According to ωB97M-V/SMD//B3LYP-D4, the aqueous cleavage of the Si-O bond of Si(OH)2F-OSi(OH)3 (a cluster model of SiO2) by HF with HCl (3 further explicit waters, etchant at 1 mol/L, its parts already together, associative path) (remark: this method missed its lab check) has an electronic energy of the reactant complex relative to the isolated reactants of -73.4 kJ/mol, an electronic energy of TS1 (Si–F bond formation and H transfer) relative to the separated reactants of -40.5 kJ/mol, an electronic energy ΔE of the first intermediate (an adduct) with the separated reactants as zero of -71.9 kJ/mol, an electronic energy ΔE of the second TS (transfer of H) measured from the separated reactants of -59.9 kJ/mol, a ΔEel(separated reactants → adduct IM2) of -65.1 kJ/mol and an electronic energy of the third saddle point (Si-O breaking) relative to the separated-reactant limit of -55.8 kJ/mol. According to ωB97M-V/SMD//B3LYP-D4, the aqueous cleavage of the Si-C bond of Si(CH3)2(OH)-CH3 (a cluster model of a low-k organosilicate) by acid hydrolysis with H3O⁺ (3 further explicit waters, etchant at 1 mol/L, dissociative path) (remark: this method missed its lab check; probably too high, as the hydronium must stay beside the bond) has an electronic energy of the reactant complex relative to the isolated reactants of -34.9 kJ/mol, an electronic energy of the first transition state relative to the separated reactants (Si-C breaks and 2 H transfers) of 103.5 kJ/mol, an electronic energy of the first intermediate relative to the separated reactants (with the bond broken and nothing in its place) of 66.8 kJ/mol, an electronic energy ΔE of the second TS (transfer of H) measured from the separated reactants of 72.0 kJ/mol, an electronic energy of the second intermediate relative to the separated reactants (with the bond broken and nothing in its place) of 68.5 kJ/mol and a ΔEel(separated reactants → product complex) of -117.5 kJ/mol. According to ωB97M-V/SMD//B3LYP-D4, the aqueous cleavage of the Si-O bond of Si(CH3)(OH)2-OSi(OH)3 (a cluster model of a low-k organosilicate) by F⁻ (3 further explicit waters, etchant at 1 mol/L, associative path) (remark: this method missed its lab check) has an electronic energy of the reactant complex relative to the isolated reactants of -84.6 kJ/mol, an electronic energy of transition state 1 (silicon–fluorine bond formation) referenced to the infinitely separated reactants of -40.9 kJ/mol, an electronic energy ΔE of the addition intermediate referenced to the free reactants of -55.5 kJ/mol, a second-step (Si–O bond scission) transition-state electronic energy relative to the reactants at infinite separation of -25.0 kJ/mol and a ΔEel(separated reactants → product complex) of -46.4 kJ/mol. At the ωB97M-V/SMD//B3LYP-D4 level, the oxidative reaction of CH3C(O)OOH with the Ge–Ge linkage of GeHF2–GeH3 (a molecular model of germanium) in aqueous medium (reactants plus 3 explicit H2O, etchant conc. 1 M, multistep oxidative route) (remark: this method missed its lab check) shows an electronic energy of the reactant complex relative to the isolated reactants of -33.4 kJ/mol, an electronic energy of TS1 (Ge–O bond formation and H transfer) relative to the separated reactants of -12.5 kJ/mol, an electronic energy ΔE of the addition intermediate referenced to the free reactants of -13.4 kJ/mol, an electronic energy of the second transition state relative to the separated reactants (2 Ge-O bonds form, Ge-Ge breaks and O-O breaks) of 56.0 kJ/mol and a ΔEel(separated reactants → product complex) of -425.3 kJ/mol.